formula  space group  case  method  remark  result
Ga2NAs  P-4m2  shear strain of +1.5% between the [110] and [001] directions  r2SCAN meta-GGA  -  energy relative to the unstrained cell 0.864 meV/atom; shear stress 1.133 GPa
intermetallic Rh2Ni3  Immm  -  DFT-LDA  doubtful: it includes the strain energy of another functional's geometry  formation energy 0.09 eV per atom